Computed values

Compound & Method & Remark & E$_{sub}$ (Mo replacing Pd, solid Mo and Pd as references) [eV] & Energy of segregation from the corresponding site 3.9 Å deep to this site (negative if favorable) [eV] \\
\hline
single substitutional Mo impurity in the surface plane of Pd(100) & BEEF-vdW on rescaled rev-vdW-DF2 geometries & the same calculation in rev-vdW-DF2 missed its lab check on pure metals & -0.07 & 1.00 \\